DFT results

When Sr4AsI5 in C2/m is calculated with r2SCAN, the formation energy is -2.0 eV per atom. When Ca3BAsO3 in P6_3/mmc, No. 194 is calculated with r²SCAN50, the calculated smallest direct gap is 5.212 eV. When KLiCu2Br4 in I222, No. 23 is calculated with PET-OMat-S (machine-learned potential), the lowest optical phonon at the zone centre (negative if imaginary) is 35.13 cm⁻¹. When TaWPd2 in P4mm, No. 99 is calculated with r2SCAN, the density is 15.12 g/cm³, the mean distance to the nearest neighbour is 2.699 Å, the lattice constant a is 3.281 Å, the lattice constant c is 5.891 Å and the mean distance from the W site to its 14 nearest neighbours is 2.930 Å. When AuCuSb2Se4 in I-4, No. 82 is calculated with PBEsol+D3(BJ) (remark: doubtful: it relaxed to a cell whose proportions differ from the given one's by over 8%), the formation energy is 0.1 eV per atom. When Ti2PdSi2 in P4/mbm, No. 127 is calculated with TPSS, the density of states within about 0.2 eV of the Fermi level is 0.506 states/eV per atom. When ordered MgS0.5Se0.5 in R-3m, No. 166 ((0001)-plane biaxial strain: -1%) is calculated with PET-OMAD-S+D3(BJ) (machine-learned potential), the volume is 18 Å³ per atom. When MgTiNi2 in Fm-3m, No. 225 (at the lattice parameters of MgZrNi2) is calculated with HSE06, the calculated band gap is 0.0 eV.